PBEsol predicts that magnesium mercury zinc sulfide (Mg2Hg2ZnS5) (R3m) (under biaxial strain of -2.25% in the (11-20) plane, other dimensions fixed) has an energy relative to the unstrained cell of 10.52 meV/atom and a mean in-plane stress, positive in tension of -3.398 GPa.